uncovered TiN(100) vs. amorphous Si₃N₄ functionalized with NH₂ at 4.3/nm² and NH at 4.3/nm², initial uptake of (1-ethyl-1,4-cyclohexadiene)(ethylbenzene)ruthenium after the inhibitor butanal (100 Pa; a full layer wherever it stays), P_prec = 10 Pa
functional: transition-state theory on optB88-vdW//r2SCAN+rVV10 (no better than guessing on published processes)
remark: r2SCAN+rVV10 missed its lab check on sticking probabilities; first steps on ideal surfaces, not a film's selectivity; one patch of a glass that a learned potential made; the limits are for a further step that takes 1 s or no time; the slab has a lower form; this approach missed its lab check on selectivity; uptake on Si3N4 is rough; uptake on TiN(100) may be too low
lower limit of log10(uptake rate on TiN(100) / uptake rate on Si₃N₄) at 150 °C: -45.4
lower limit of log10(uptake rate on TiN(100) / uptake rate on Si₃N₄) at 250 °C: -36.5
lower limit of log10(uptake rate on TiN(100) / uptake rate on Si₃N₄) at 350 °C: -30.4
log10 of the TiN(100)/Si₃N₄ uptake rate ratio, upper limit, at 150 °C: -38.8
log10 of the TiN(100)/Si₃N₄ uptake rate ratio, upper limit, at 250 °C: -32.7
log10 of the TiN(100)/Si₃N₄ uptake rate ratio, upper limit, at 350 °C: -28.3

InGaZnO₄ in the amorphous phase, In atom (neighbours O at 2.06, 2.11, 2.12, 2.22 and 2.51 Å; nearest metal Ga at 2.94 Å; 5.33 Å from the defect) at an O vacancy (charge +1; the missing O was bonded to 1 In, 1 Ga and 2 Zn; nearest metals Ga at 1.9 Å, Zn at 2.0 Å, In at 2.5 Å, Zn at 2.6 Å and Zn at 3.3 Å)
functional: LAK on r2SCAN geometries
remark: not checked against measurements; a learned potential made the glass; it may ionize in a larger cell; the isotropic part lacks core polarization; this form is never the stable one in HSE06
isotropic hyperfine parameter a for In-115: 128 MHz
weakest principal hyperfine coupling to the indium-115 nucleus: 126 MHz
¹¹⁵In hyperfine interaction along the principal axis of second-strongest coupling: 126 MHz
¹¹⁵In hyperfine interaction along the principal axis of strongest coupling: 130 MHz

gaseous Co(CO)(NO)(PH3), name: carbonyl(nitrosyl)(phosphine)cobalt
functional: B2GP-PLYP-D3(BJ)//ωB97X-D3(BJ)
remark: not checked against measurements
adiabatic ionisation energy: 6.68 eV
EA_vert: 0.44 eV
AEA: 0.96 eV
negative-ion vertical detachment energy: 1.17 eV

intermediate formed en route from PtCl₂(CO)₂ and Si₂H₆ to Pt(SiH₃)Cl(CO)₂ and SiH₃Cl in the gas phase, multiplicity 1, with Pt–Cl (breaking) and Pt–Si (forming) as its only reacting bonds
functional: r2SCAN-D4//ωB97X-D3(BJ)
remark: not checked against measurements
ΔH_298 with respect to the isolated reactants: -15.2 kJ/mol

pristine (100) surface of TiN, tricarbonyl(cycloheptatriene)molybdenum adsorbed on a full inhibitor layer of butylphosphonic acid (bound by BuPO3H2 → PC4H10O3* + ½ H2; 5.6 per nm²), 1.78 nm² supercell
functional: r2SCAN+rVV10
d(O_mol···H_inh), shortest: 2.55 Å
height of the precursor Mo atom above the topmost heavy atom of the undisturbed layer: 4.0 Å
net QTAIM (Bader) charge of the adsorbed species: -0.02 e

gas-phase reaction CH3CH2SH + Si(OH)3(Si(OH)3) → SiH(OH)3 + Si(OH)3(SCH2CH3), second reactant: a molecular model of an oxygen vacancy, which is an Si-Si bond; surface modeled: silica
functional: transition-state theory with Eckart tunneling on PBE0-D3(BJ)//ωB97X-D3(BJ)
remark: not checked against measurements
base-10 logarithm of the limiting high-pressure rate constant k∞ in cm³ molecule⁻¹ s⁻¹ at 100 °C: -37.9
base-10 logarithm of the limiting high-pressure rate constant k∞ in cm³ molecule⁻¹ s⁻¹ at 200 °C: -33.3
base-10 logarithm of the limiting high-pressure rate constant k∞ in cm³ molecule⁻¹ s⁻¹ at 300 °C: -30.2
base-10 logarithm of the limiting high-pressure rate constant k∞ in cm³ molecule⁻¹ s⁻¹ at 400 °C: -28.1

beta-trisilicon tetranitride, defect pair of C at the N position and Ge at the Si position, charge -1, C1 symmetry, atom: the defect's C, with 2 Si and 1 Ge as neighbours
functional: r2SCAN
ωE (stiffest axis, all other atoms clamped): 1093 cm⁻¹
ν̃_E (intermediate-stiffness axis, all other atoms fixed): 963 cm⁻¹
Einstein wavenumber along the softest principal axis (all other atoms fixed): 351 cm⁻¹

Si(100)-(2×1), with one H on each dimer atom, O atom (in CO2; bonded to C) of reacted CO2 (inserted into a surface Si-Si bond), coverage 0.85 per nm²
functional: HSE06 ΔSCF on r2SCAN+rVV10 geometries
remark: other products may be lower; less sure, as electrons probably drifted into a level that the hole pulls down
O 1s core ionization energy (relative to the vacuum level of the surface with no adsorbate, calibrated using one experimental peak): 535.66 eV

the reaction SiHOH* → OH* + SiH* on Si-terminated Mo5Si3(110)
functional: rev-vdW-DF2
remark: this method missed its lab check
forward activation barrier from the adsorbed reactant: 0.84 eV

an isolated pair of neutral Ar and Ti atoms, lowest electronic state found, relative to the separate atoms
functional: scalar-relativistic CCSD(T)
remark: not checked against measurements
E_int at R = 0.5 Å: 863.2 eV
E_int at R = 0.7 Å: 324.1 eV
E_int at R = 0.8 Å: 199.0 eV
E_int at R = 0.9 Å: 124.7 eV
E_int at R = 1 Å: 83.25 eV
E_int at R = 1.1 Å: 58.68 eV

amorphous In-Ga-O with In:Ga = 2:1, In atom (bonded to 5 O at 2.08 to 2.27 Å), undefected host, quenched structure no. 1
functional: LAK on r2SCAN geometries
remark: such values missed their lab check, which had only other elements; a learned potential made the glass
¹¹⁵In NQCC (C_Q): 194 MHz

NH₄⁺-assisted Si–O cleavage by aqueous HF₂⁻ in the Si(OSiH₃)F₂-OSiH₃ model of SiO₂, associative mechanism, 3 additional explicit waters, preformed etchant complex at 1 mol/L
functional: ωB97M-V/SMD//B3LYP-D4
remark: this method missed its lab check
electronic energy change on forming the reactant complex from the isolated reactants: -40.2 kJ/mol
ΔE‡_el (separated reactants → TS1, Si-F bond formation): -42.1 kJ/mol
electronic energy of the first intermediate (adduct) relative to the separated reactants: -70.2 kJ/mol
electronic energy of the second transition state relative to the separated reactants (Si-F forms and 3 H transfers): -44.4 kJ/mol
ΔE_elec of INT2 (adduct) vs. separated reactants: -84.2 kJ/mol
ΔE(TS3, Si–O cleavage) relative to isolated reactants: -64.9 kJ/mol

HBr(ads) on clean Ir(111), coverage 0.98 per nm², reacted: split into Br (on Ir) and H (on Ir), 1 Br-H bond opened
functional: r2SCAN+rVV10
remark: this method missed its lab check; other products may be lower
energy of reactive adsorption from the gas phase, negative for exothermic adsorption: -2.02 eV

MoF₃* dissociation to MoF₂* + F* at the (111) surface of molybdenum
functional: harmonic transition-state theory on RPBE//rev-vdW-DF2
log10 of the forward rate constant in s⁻¹ at 200 °C: 11.8
log10 of the forward rate constant in s⁻¹ at 300 °C: 12.0
log10 of the forward rate constant in s⁻¹ at 400 °C: 12.1
log10 of the reverse rate coefficient in s⁻¹ per surface site at 300 °C, for unit coverages of the reacting species: 10.6

clean Cu(111) surface, bis(ethylcyclopentadienyl)ruthenium adsorbed on a full inhibitor layer of diethyl sulfide (bound by Et2S → C4H9S* + ½ H2; 2.7 per nm²), less one molecule per cell,, 1.48 nm² supercell
functional: r2SCAN+rVV10
nearest-neighbour distance from the molecule's C to surface Cu: 2.77 Å
height of the precursor Ru atom above the topmost heavy atom of the undisturbed layer: 1.1 Å
net QTAIM (Bader) charge of the adsorbed species: -0.05 e

InMe3 adsorbed on bare α-quartz SiO2(0001), closed by siloxane bridges, undissociated, 0.70 molecules/nm²
functional: RPBE-D3//r2SCAN+rVV10
remark: not checked against measurements
adsorption energy, negative when adsorption is favourable: -0.49 eV